Calculated properties

Formula; Space group; System; Method; Result
ordered Hf₀.₅Zr₀.₅N; P-6m2; uniaxially strained by +1.2% along [0001]; DFT-PBE; atomic volume 12.0 Å3/atom
In₂NP; P-4m2; -; DFT (LDA); "polycrystalline shear modulus in the Voigt-Reuss-Hill approximation 37.42 GPa; Young's modulus E in the Hill approximation 99.51 GPa; second-order elastic constant C11 162.8 GPa; second-order elastic constant C12 52.34 GPa; second-order elastic constant C13 80.00 GPa; second-order elastic constant C33 126.1 GPa"